DFT results

When orthorhombic ordered PtGe₀.₅Si₀.₅ [Pmma, no. 51] is calculated with LDA (remark: doubtful: it includes the strain energy of another functional's geometry), the formation energy is -0.48 eV/atom.
When the (11-20) surface of ZnSnBi2 [R3m] (9.2 Å film) is calculated with PBE+D3(BJ) (remark: doubtful), the density of states within about 0.2 eV of the Fermi level is 0.162 states/eV per atom.
When monoclinic Cu₄BiP₃S₄ [Pm, no. 6] is calculated with GGA-PBEsol, the mean distance from P to its 2 nearest neighbours is 2.192 Å.
When the (100) surface of orthorhombic Ga₂AlNP₂ [Imm2, no. 44] (7.2 Å film) is calculated with GGA-PBE (remark: doubtful: it includes the strain energy of another functional's geometry), the surface energy is 0.76 J/m2.
We ran GGA-PBE on the (10-10) surface of trigonal TiMoN₂ [P-3m1, no. 164] (7.4 Å film) and found that its surface energy is 1.96 J/m2.
We ran GGA-PBEsol on the (11-20) surface of trigonal NiAgIn₃ [P3m1, no. 156] (4.6 Å film) and found that its density of states within about 0.2 eV of the Fermi level is 0.587 states/eV per atom.
When the (110) surface of ZrTiN2 [P4/mmm] (8.9 Å film) is calculated with MACE-MPA-0 (machine-learned potential), the surface energy is 1.27 J/m2.
When CrWMo2O12 [P1] is calculated with GGA-PBEsol (remark: doubtful), the mean electron effective mass is 1.28 m_e.
When a thin (10-10)-oriented layer of vanadium monophosphide (about 8 Å thick, with Se for the outermost P) is calculated with GGA-PBE (remark: doubtful), the net magnetic moment is 0.33 μB/atom.
When the (001) surface of AgTaS3 [Pnma] (12.3 Å film) is calculated with GGA-PBEsol, the surface energy is 0.17 J/m2.
We ran SevenNet-l3i5 (machine-learned potential) on a neutral Te vacancy (site 1 of 4) in Cd3SeTe2 [P3m1] (36-atom cell, from the pure elements) and found that its formation energy is 2.37 eV.
When Bi substituting for Nb in NbO [Pm-3m] (1 in 12) is calculated with GGA-PBE (remark: doubtful: it includes the strain energy of another functional's geometry), the substitution energy is 4.78 eV.
We ran HSE06@PBE on the (100) surface of BaSeS3 [P21/m] (16.3 Å film) and found that its calculated smallest direct gap is 2.072 eV.
When a neutral W-site vacancy (VW) (next to 5 S and 1 Te) in a sheet of W₃S₅Te (27-atom cell) is calculated with GGA-PBEsol (remark: doubtful), the ionization energy is 4.91 eV.
We ran LDA on monoclinic FeCoNi [C2/m, no. 12] and found that its shortest distance between two atoms is 2.406 Å.
When As incorporated on the Te sublattice (AsTe) in rhombohedral ordered In₀.₅Ga₀.₅Te [R-3m, no. 166] (12.5% As) is calculated with r²SCAN, the lattice constant a is 4.235 Å, the lattice constant c is 20.73 Å, the mean distance from the doped site to its 6 nearest neighbours is 2.831 Å and the change in volume per atom is -3.364 %.